[hybrid DFT (HSE06)] BaSnO₃ (barium stannate) (#148), (112̄0) facet, t_film = 8.5 Å: theoretical band gap = 3.92 eV [measured: bulk BaSnO3 (perovskite, Pm-3m): band gap = 3.1 eV]
[DFT (r2SCAN)] ordered In₀.₆Al₀.₄P (#8), point defect Pb(Al) (site 1 of 2), 1 of 6 replaced: lattice constant a = 7.099 Å, lattice constant b = 4.098 Å, lattice constant c = 16.77 Å, mean distance from the doped site to its 4 nearest neighbours = 2.745 Å, change in volume per atom = 2.555 %
[DFT (r2SCAN)] In₂GaAlSb₄ (#115), neutral point defect Al(Ga), pure-element reservoirs, 32-atom supercell: defect formation energy = -0.11 eV
[BEEF-vdW] Ag₂InGaTe₄ (#121), point defect Pb(In), 1 of 4 replaced: theoretical gap between filled and empty levels = 0.000 eV
[hybrid DFT (HSE06)] TaNb₅C₃ (#146), neutral point defect Nb(Ta), periodic cell with 36 atoms (remark: doubtful: the average over energy may be far from the value at the Fermi level itself, and can even change the other way): density of states within about 0.4 eV of the Fermi level = 0.266 states/eV per atom
[N12] NbVO5 (P21/m), (010) surface, 7.4 Å film (remark: doubtful: it includes the strain energy of another functional's geometry): surface energy = 0.47 J/m²
[DFT (r2SCAN)] SrCoAsO6 (P312): energy of formation = -1.69 eV per atom
[DFT-PBEsol] WMo5Co7 (R3m), Nb substituting for W, 1 in 4: substitution energy = -0.45 eV
[MACE-MPA-0 (machine-learned potential)] TiSi₂O₆ (#9): energy of formation = -3.02 eV per atom
[TM] MgIr₂Sn₂(101̄0) slab (#164), t_film = 11.6 Å: theoretical band gap = 0.00 eV
[r2SCAN0] Cu₂HgGeTe₄ (#31): theoretical band gap = 1.24 eV
[DFT-PBEsol] MgCdZnTe3 (Imm2), (010) surface, 11.2 Å film: ionization potential = 5.37 eV